Simulation summary

tetragonal Pt₆SmZr(112) (P4/mmm)
functional: r2SCAN
surface energy: 1.8 J/m2

tetragonal BCo₂(111) (I4/mcm)
functional: r2SCAN
surface energy: 2.9 J/m2

tetragonal Al₂Y(105) (I4₁/amd)
functional: r2SCAN
surface energy: 1.3 J/m2

tetragonal CoPdZr₄(111) (I422)
functional: r2SCAN
surface energy: 1.8 J/m2

hexagonal B₂Re(101̄0) (P6₃/mmc)
functional: r2SCAN
surface energy: 3.4 J/m2

LiZnSb (P63mc), (10-11) surface
functional: r2SCAN+rVV10
surface energy: 0.7 J/m2

cubic ordered BaHf₀.₇₅Ti₀.₂₅O₃(211) (Im3̄m)
functional: r2SCAN+rVV10
surface energy: 1.6 J/m2

Nb2AuAl3 (P63/mmc), (20-21) surface
functional: r2SCAN
surface energy: 2.0 J/m2

rhombohedral MgNi₆Si₄(101̄4) (R3̄m), without spin polarization
functional: r2SCAN
surface energy: 1.6 J/m2

ZnGa2S4 (P-42m), (001) surface
functional: r2SCAN+rVV10
surface energy: 0.8 J/m2

SrCu2Al9 (I41/amd), (112) surface
functional: r2SCAN
surface energy: 0.8 J/m2

zincochromite (Cr₂O₄Zn), (100) surface
functional: r2SCAN
surface energy: 1.8 J/m2

hexagonal LaSi₂(112̄2) (P6/mmm)
functional: r2SCAN
surface energy: 0.8 J/m2

orthorhombic Ca₂Cu₃Ge₅(120) (Ibam)
functional: r2SCAN
surface energy: 0.8 J/m2

LiTaTeO6 (R3), (10-10) surface
functional: PBEsol
surface energy: 1.3 J/m2

monoclinic P₂Zn(100)
functional: r2SCAN
surface energy: 0.6 J/m2

cubic GaLi₂Pd(111) (F4̄3m)
functional: r2SCAN
surface energy: 0.8 J/m2

rhombohedral C₃Hf₂Nb₂(101̄7) (R3̄m)
functional: r2SCAN
surface energy: 2.1 J/m2

A15 AlNb₃(210)
functional: r2SCAN+rVV10
surface energy: 2.4 J/m2

cubic AuNb₆Sb(211) (Pm3̄)
functional: r2SCAN
surface energy: 2.0 J/m2

tetragonal PtRhSn₂Sr(113) (P4/nmm)
functional: r2SCAN
surface energy: 1.1 J/m2

orthorhombic Cu₂Se₃(111) (Fdd2)
functional: r2SCAN
surface energy: 0.1 J/m2

tetragonal K₄O₅Te(101) (I4)
functional: r2SCAN
remark: may be polar
surface energy: 0.5 J/m2

α-CsReO4 (I41/amd), (001) surface
functional: r2SCAN
remark: perhaps lowered by a distortion
surface energy: 0.1 J/m2